First-principles data

crystal	symmetry	functional	remark	formation energy [eV/atom]
rhombohedral Cd2STe4Zn3	R3m, no. 160	DFT-HSE06	-	-0.60
tetragonal Cd4MgS5	I-4m2, no. 119	MS1	doubtful: it includes the strain energy of another functional's geometry	-0.83
tetragonal Se2Sn3	I4/mmm, no. 139	BEEF-vdW	-	-0.19
trigonal Al8La3Y	P3m1, no. 156	r²SCAN+SOC	-	-0.53
tetragonal HfSiTi	P4/nmm, no. 129	SCAN	doubtful: it includes the strain energy of another functional's geometry	-0.73
rhombohedral Au4NiPt3	R-3m, no. 166	DFT-PBEsol	-	0.06
orthorhombic Ge2HfO8Zr	Cmmm, no. 65	DFT (LDA)	doubtful: it includes the strain energy of another functional's geometry	-2.89
trigonal Sn2SrTe3	P-3m1, no. 164	DFT-PBEsol	-	-0.73
tetragonal Ag2MgSe4Si	I-42m, no. 121	DFT (LDA)	doubtful: it includes the strain energy of another functional's geometry	-0.43
tetragonal Bi2Mg4O	I4/mmm, no. 139	DFT-PBEsol	-	-0.89
tetragonal CuRu2Ti3	P4/mmm, no. 123	rev-vdW-DF2	doubtful: it includes the strain energy of another functional's geometry	-0.53
monoclinic PtSr4	P2/m, no. 10	DFT-PBEsol	-	-0.40
tetragonal Ni3Rh2	I4/mmm, no. 139	DFT-r2SCAN	-	0.03
orthorhombic BeCd2S3	Cmc21, no. 36	DFT-r2SCAN	-	-0.94
trigonal Co2Si3	P-3m1, no. 164	PET-OMat-S (machine-learned potential)	-	-0.46
Zr3PtGa5	P-62m	LAK	doubtful: it includes the strain energy of another functional's geometry	-0.70
tetragonal Au4La	I4/mmm, no. 139	DFT-PBEsol	-	-0.55
hexagonal ReSiTi	P-62m, no. 189	BLYP	doubtful: it includes the strain energy of another functional's geometry	-0.56
rhombohedral Ge7S5SeTe	R3m, no. 160	DFT (LDA)	doubtful: it includes the strain energy of another functional's geometry	-0.29
cubic BaCa3Te4	Pm-3m, no. 221	DFT-PBEsol	-	-1.61
monoclinic Ag2Cl4CsTl	P2/m, no. 10	DFT-r2SCAN	-	-1.13
rhombohedral Mo3SeTe5	R3, no. 146	rev-vdW-DF2	doubtful: it includes the strain energy of another functional's geometry	-0.22
In4GeSb2Se	I-42m	MS1	-	-0.16
trigonal AlAs4Ga2In	P3m1, no. 156	DFT (LDA)	doubtful: it includes the strain energy of another functional's geometry	-0.31